Simulation summary

formula & space group & system & functional & remark & ²⁷Al C$_{Q}$ [MHz] & net spin within the atom's Voronoi cell [electrons] \\
\hline
2H-aluminum nitride & - & Zr$_{Al}$-C$_{N}$ pair, charge -1, spin 1/2, about Cs symmetry, nucleus: Al with 1 C at 1.91 Å and 3 N at 1.91 to 1.93 Å, 3.29 Å from the atom with the most spin & r²SCAN on HSE06 geometries & - & -8.99 & 0.008 \\
α-alumina & R$\bar{3}$c & Zn$_{Al}$-C$_{Al}$ pair, charge +3, spin 3/2, about C3 symmetry, nucleus: Al with 6 O at 1.84 to 2.00 Å, 1.86 Å from the atom with the most spin, mean of 3 alike & DD-PBE0 on HSE06 geometries & a state with opposed spins is lower; the ground state is unsure & 2.14 & -0.005 \\